Calculated properties

monoclinic ZrO2, C interstitial (C_{i}), charge +2, C1 symmetry, local vibrational mode: the 2nd highest of 3, an asymmetric O-C-O stretch | r2SCAN (remark: its lab check passed, but had no case like this) | isotope shift of the harmonic wavenumber (¹³C in place of ¹²C at the defect's C) -30.9 cm-1 | isotope shift of the harmonic wavenumber (¹⁸O in place of ¹⁶O at an O 1.32 Å from the defect's C) -15.3 cm-1
Ge, complex of the O interstitial and the O interstitial (O_{i}–O_{i}), at the measured lattice, charge 0, Cs symmetry, local vibrational mode: the 2nd highest of 4, shared by the defect's O and O | r2SCAN | isotope shift of the harmonic wavenumber (¹⁸O in place of ¹⁶O at both of the defect's O) -39.4 cm-1
m-HfO2, complex of a C-for-O substitution and a C-for-O substitution (C_{O}–C_{O}), charge +2, at a 3-fold site of O, C1 symmetry, local vibrational mode: the only one, mainly a stretch of C-C | r2SCAN (remark: its lab check passed, but had no case like this) | isotope shift of the harmonic wavenumber (¹³C in place of ¹²C at both of the defect's C) -75.3 cm-1
HfZrO4 (Pc), N on O's site, polar orthorhombic phase, Hf and Zr in alternate (001) planes, charge +3, at a 3-fold site of O, C1 symmetry, local vibrational mode: the 2nd highest of 2, mainly a stretch of O-N | r2SCAN (remark: its lab check passed, but had no case like this; the structure may be metastable in r2SCAN; may lie within the host's longitudinal optical band) | isotope shift of the harmonic wavenumber (¹⁵N in place of ¹⁴N at the defect's N) -16.5 cm-1 | isotope shift of the harmonic wavenumber (¹⁸O in place of ¹⁶O at an O 1.46 Å from the defect's N) -12.0 cm-1
zincblende SiGe, F interstitial (F_{i}), an ordered alloy, charge -1, C3v symmetry, local vibrational mode: the highest of 3, mainly a stretch of Si-F, in a phonon gap | r2SCAN (remark: its lab check passed, but had no case like this; the cell may be too small; may depend on the cell's size and k-points) | isotope shift of the harmonic wavenumber (³⁰Si in place of ²⁸Si at a Si 1.85 Å from the defect's F) -3.1 cm-1
α-Al2O3 (R-3c), Cl on O's site next to interstitial H, charge +2, C1 symmetry, local vibrational mode: the 3rd highest of 3, a bend or wag of H across its bond to O | r2SCAN | isotope shift of the harmonic wavenumber (¹⁸O in place of ¹⁶O at an O 0.99 Å from the defect's H) -3.4 cm-1
Si, complex of B at a substitutional site and the Li interstitial (B_{Si}–Li_{i}), charge 0, C3v symmetry, local vibrational mode: the 2nd highest of 2, 2-fold degenerate | r2SCAN | isotope shift of the harmonic wavenumber (¹⁰B in place of ¹¹B at the defect's B) 20.4 cm-1
4H-SiC, complex of the N interstitial and the O interstitial (N_{i}–O_{i}), 4H polytype, charge -1, Cs symmetry, local vibrational mode: the 3rd highest of 5 | r2SCAN (remark: may lie within the host's longitudinal optical band) | isotope shift of the harmonic wavenumber (¹⁵N in place of ¹⁴N at the defect's N) -5.0 cm-1 | isotope shift of the harmonic wavenumber (¹⁸O in place of ¹⁶O at the defect's O) -19.1 cm-1 | isotope shift of the harmonic wavenumber (¹³C in place of ¹²C at a C 1.42 Å from the defect's N) -13.1 cm-1
monoclinic Ga2O3, complex of a C-for-O substitution and the H interstitial (C_{O}–H_{i}), charge +1, at a 3-fold site of O, C1 symmetry, local vibrational mode: the 3rd highest of 4, a bend or wag of H across its bond to O | r2SCAN | isotope shift of the harmonic wavenumber (D in place of the defect's H) -366.4 cm-1 | harmonic H/D wavenumber ratio (D in place of the defect's H) 1.385 | isotope shift of the harmonic wavenumber (¹⁸O in place of ¹⁶O at an O 1.04 Å from the defect's H) -1.7 cm-1
wurtzite GaN (P63mc), interstitial H next to interstitial N, charge 0, C1 symmetry, local vibrational mode: the 4th highest of 8, mainly a stretch of N-N | r2SCAN | isotope shift of the harmonic wavenumber (¹⁵N in place of ¹⁴N at the defect's N) -17.9 cm-1 | isotope shift of the harmonic wavenumber (¹⁵N in place of ¹⁴N at an N 1.02 Å from the defect's H) -17.7 cm-1
alpha-quartz SiO2 (P3_221), complex of a C-for-O substitution and a C-for-Si substitution (C_{O}–C_{Si}), charge +2, C1 symmetry, local vibrational mode: the 2nd highest of 4, mainly a stretch of O-C | r2SCAN (remark: its lab check passed, but had no case like this) | isotope shift of the harmonic wavenumber (¹³C in place of ¹²C at both of the defect's C) -34.8 cm-1 | isotope shift of the harmonic wavenumber (¹⁸O in place of ¹⁶O at an O 1.25 Å from the defect's C) -33.9 cm-1
β-Si3N4, C interstitial (C_{i}), charge +2, Cs symmetry, local vibrational mode: the 2nd highest of 2, in a phonon gap | r2SCAN (remark: its lab check passed, but had no case like this; the structure may be metastable in r2SCAN; may lie within the host's longitudinal optical band) | isotope shift of the harmonic wavenumber (¹³C in place of ¹²C at the defect's C) -3.3 cm-1
2H-MoS2 (P63/mmc), O on S's site next to W on Mo's site, 2H polytype, at the measured lattice, charge 0, Cs symmetry, local vibrational mode: the highest of 3 | r2SCAN | isotope shift of the harmonic wavenumber (¹⁸O in place of ¹⁶O at the defect's O) -27.1 cm-1
bixbyite In2O3, complex of a N-for-O substitution and a missing In atom (N_{O}–v_{In}), charge +2, C1 symmetry, local vibrational mode: the highest of 3 found about its light atoms | r2SCAN (remark: its lab check passed, but had no case like this; the defect has a further local mode, which wasn't calculated) | isotope shift of the harmonic wavenumber (¹⁵N in place of ¹⁴N at the defect's N) -22.2 cm-1 | isotope shift of the harmonic wavenumber (¹⁸O in place of ¹⁶O at an O 1.25 Å from the defect's N) -24.6 cm-1
AlN, complex of an O-for-N substitution and the H interstitial (O_{N}–H_{i}), charge 0, Cs symmetry, local vibrational mode: the 2nd highest of 3 | r2SCAN | isotope shift of the harmonic wavenumber (D in place of the defect's H) -421.8 cm-1 | harmonic H/D wavenumber ratio (D in place of the defect's H) 1.381